With HSE06 ΔSCF on r2SCAN+rVV10 geometries, we obtain for a surface Ga atom (bonded to 4 O, and to F of the adsorbate; 1.7 Å below the adsorbate-free surface's top heavy atom) beside intact adsorbed XeF2 on InGaZnO4 (amorphous, bare surface) (adsorbed at an areal density of 0.86/nm²) (remark: its lab check passed, but had no case like this; one small patch, and a learned potential made the glass; at best metastable, as a reacted form is lower) a binding energy offset of the gallium 2p3/2 photoemission peak from the substrate's own peak of -0.04 eV.